| formula | symmetry | case | functional | remark | result |
|---|---|---|---|---|---|
| NH₃ on the Ti-ended clean TiN(111) slab | - | adsorbed as the whole molecule, 1.08 per square nanometre | RPBE | the slab's magnetism is unchecked | shortest bond from adsorbate N to surface Ti 2.31 Å |
| silicon carbide | F4̄3m | carbon recoil atom, PKA bonded to 4 Si, 184-atom supercell, T = 0 K, recoil about 3° off [110] and 33° from the direction to a bonded neighbor, impact parameter 0.2 Å with the C atom 3.1 Å ahead | r2SCAN molecular dynamics | not checked against measurements | energy stored in the relaxed damage (after a recoil of 24.8 eV) 7.70 eV; energy stored in the relaxed damage (after a recoil of 27.1 eV) 11.72 eV; energy stored in the relaxed damage (after a recoil of 29.7 eV) 11.62 eV |
| gas-phase dissociative ionization e⁻ + ZnCpEt → ZnEt + Cp⁺ + 2 e⁻ | - | - | PBE0-D3(BJ)//ωB97X-D3(BJ) | not checked against measurements | thermochemical threshold energy at 0 K 11.18 eV |
| amorphous In-Ga-Zn oxide (In:Ga:Zn = 1:4:1) | - | In atom (neighbours O at 2.04, 2.08, 2.09, 2.13 and 2.16 Å; nearest metal Ga at 2.89 Å; 4.88 Å from the defect) at an O vacancy (charge +1; the missing O was bonded to 1 In, 1 Ga and 1 Zn; nearest metals Ga at 1.7 Å, In at 2.0 Å, Zn at 2.5 Å, Ga at 3.2 Å and Ga at 3.5 Å) | LAK on r2SCAN geometries | a learned potential made the glass; this form is never the stable one in HSE06 | net s spin on the atom (in its PAW sphere) 0.002 electrons; net p spin on the atom (in its PAW sphere) 0.001 electrons; net d spin on the atom (in its PAW sphere) 0.001 electrons |
| wurtzite aluminum nitride | - | Fe substitutional on Al (Fe(Al)), defect density 1e20 cm-3, -1 charge state, 4 unpaired spins, electron-phonon scattering not included | HSE06 (partly with r2SCAN force constants) + T-matrix and Boltzmann transport | the same calculation in r2SCAN missed its lab check on dopants that give free carriers; the defect's scattering is probably a little low; leaves out scattering by the defect's spin or reorientation | lattice thermal conductivity at 300 K (perpendicular to c) 141 W/(m K); lattice thermal conductivity at 300 K (along c) 142 W/(m K) |
| Mn at the Cu/TaN coincidence phase boundary, (111) plane of Cu against the Ta-terminated (0001) plane of WC-type TaN | - | one solute atom per 0.66 nm², with TaN strained -0.6% and -0.6% to fit a 4:3 surface-cell match at 30° rotation | RPBE | the same calculation in r2SCAN missed its lab check; an idealized interface, with no sites tried inside the TaN; the conductor would break within itself first | Rice-Wang change in the work of separation per solute atom (negative if embrittling) (solute on the TaN fracture surface) 0.00 eV |
| 5-layer stack of BN in Ab Ca Bc Ca Ac stacking | - | sites labeled bottom to top, uppercase for anions and lowercase for cations | HSE06 on r2SCAN+rVV10 geometries | not checked against measurements | calculated band gap 5.6 eV |
| initially bare Mo(100), after adsorbing 10.1 Cl per nm² | - | 0.79 nm² cell | r2SCAN+rVV10 | r2SCAN+rVV10's magnetism here may be an artefact; this method missed its lab check on level shifts | work function 5.23 eV; change in work function from the unmodified surface 1.08 eV |
| tetragonal (P42/nmc) HfO2 with Ce on 6.25% of the cation sites | - | clamped to the polar phase's (111) plane at +2% biaxial strain, in its own lowest orientation, one quasi-random Hf30Ce2O64 cell | HSE06 on r2SCAN+rVV10 geometries | not checked against measurements; the tetragonal cell is distorted, and is tetragonal only on average | calculated band gap (counting any defect levels) 4.0 eV |
| gas-phase dissociation AsHEt⁺ → AsH + C2H5⁺ | - | - | ωB97M-V//ωB97X-D3(BJ) | not checked against measurements | dissociation energy at 0 K 2.52 eV |
| amorphous SiO2 with 4.1 OH per nm² | - | tetrakis(tert-butoxo)hafnium adsorbed on a full inhibitor layer of bis(dimethylamino)dimethylsilane (bound by SiMe2(NMe2)2 + H* → SiC4H12N* + C2H7N; 2.1 per nm²), less one molecule per cell,, 1.45 nm² cell | r2SCAN+rVV10 | not checked against measurements; crowded by its periodic images; one patch of a glass that a learned potential made; the reference layer relaxed to a lower form; the slab has a lower form | molecular adsorption energy (negative if bound) -1.07 eV |
| the Si-terminated fluorite CoSi2(111) / 7 atomic planes of N-terminated rock-salt TaN(111) / Si-terminated fluorite CoSi2(111) junction | - | listed from the bottom up, matched at 9:13:9 surface cells, strained by up to 0.4%, each crystal's close-packed rows turned from the last one's by 14° then 14°, the two leads aligned | LAK + Landauer transport | the same calculation in r2SCAN missed its lab check on sharp joins of pure metals; an idealized interface; may not be converged | specific resistance 9.58 fΩ m²; mean electron reflection probability 88.7 %; Landauer conductance per area 0.09256 ×10¹⁵ S/m² |